We ran r2SCAN+rVV10 on HCl on an otherwise clean W(110) surface (intact molecule, surface coverage 0.88 nm^-2) (remark: at best metastable, as a reacted form is lower in r2SCAN+rVV10) and found that its shortest interfacial Cl-W bond, adsorbate Cl to substrate W is 2.67 Å and its largest adsorption-induced change in Cl-H bond length is 0.016 Å.